First-principles data

compound  case  functional  remark  ordinary R_H (295 K, B → 0) [×10⁻¹⁰ m³/C]
CsCl-type SrCd  relaxed using the r2SCAN functional  HSE06 + Boltzmann transport with a constant relaxation time  the same calculation in r2SCAN missed its lab check on Hall coefficients for a constant mean free path  0.571